DFT results

According to DFT-PBEsol, WScN3 in P21/m, #11 has a me* of 0.68 m₀.

According to DFT-PBEsol, Zn5Te3Se2 in C2, #5 has a me* of 0.08 m₀.

According to DFT-r2SCAN, InAl3Zn2Si2N8 in C2, #5 has a me* of 0.30 m₀.

According to DFT-r2SCAN, SnCsSbBr6 in P312, #149 has a me* of 0.73 m₀.

At the DFT-PBEsol level, Ba3SrCu2Si4O14 in Cm (remark: doubtful) shows a me* of 1.45 m₀.

At the DFT-PBEsol level, La4Cs4Se3STe4 in R3m shows a me* of 0.55 m₀.

At the DFT-HSE06 level, W2SO5 in P4mm, #99 (remark: doubtful) shows a me* of 0.32 m₀.

At the DFT-r2SCAN level, BeZn3SeS3 in R3m shows a me* of 0.26 m₀.

According to DFT-r2SCAN, GaPbF5 in C2/c, #15 (remark: doubtful: it relaxed to a cell whose proportions differ from the given one's by over 8%) has a me* of 0.68 m₀.

According to DFT-r2SCAN, Ta2Co2AlSb in I-42d (remark: doubtful) has a me* of 1.22 m₀.

At the rVV10 level, a sheet of CrGe2F6 in P-1 (1 layer) shows a me* of 2.70 m₀.

According to DFT-r2SCAN, BaSn2O3 in C2/c (remark: doubtful) has a me* of 0.59 m₀.

According to DFT-r2SCAN, Tl3Na2Br5 in C2/m, #12 (remark: doubtful) has a me* of 0.47 m₀.

At the HISS level, SnMgGe2O6 in R3, #146 shows a me* of 0.36 m₀.

At the DFT-r2SCAN level, Cs4BaSrCd2As4 in I-42m shows a me* of 0.16 m₀.

At the mTASK level, Mg3BN3 in P4/mmm shows a me* of 0.34 m₀.

According to DFT (LDA), Ba4SbTe2Cl in I4/mmm, #139 (remark: doubtful) has a me* of 0.36 m₀.

At the DFT-r2SCAN level, CaBaCs4Cl4IBr3 in Amm2, #38 shows a me* of 0.40 m₀.

According to DFT-PBEsol, Cd3Mg2SSe4 in R3m, #160 has a me* of 0.11 m₀.

At the TASK level, Al2NP in Cm, #8 shows a me* of 0.38 m₀.

At the DFT (LDA) level, a 2D form of BiSb3Te6 in Pm, #6 (layer count 1) shows a me* of 0.09 m₀.

According to vdW-DF-C09, bismuth selenochloride in Pnma, #62 has a me* of 0.33 m₀.

At the DFT-PBEsol level, PbMgSSe in P2/m, #10 shows a me* of 0.27 m₀.

According to rVV10, a sheet of V2O5 in P21/c (2 layers) has a me* of 1.03 m₀.

At the DFT-HSE06 level, InCdRbI6 in P312, #149 shows a me* of 0.59 m₀.

At the HLE16 level, Pb2SrF6 in Immm, #71 shows a me* of 0.93 m₀.

At the DFT (LDA) level, SnSr5Se6 in C2/m, #12 (remark: doubtful) shows a me* of 0.38 m₀.

At the DFT-r2SCAN level, Al3GaBAs5 in R3m, #160 shows a me* of 0.11 m₀.

At the DFT-PBEsol level, ZnReF6 in R-3 shows a me* of 2.46 m₀.

According to DFT-r2SCAN, Ba2MgF6 in P-3m1 has a me* of 0.86 m₀.

At the r2SCAN+rVV10 level, Cd2GeSe4 in I-42m, #121 shows a me* of 0.18 m₀.

At the r2SCAN+rVV10 level, HfAg2Cl6 in P-31m, #162 (remark: doubtful) shows a me* of 0.98 m₀.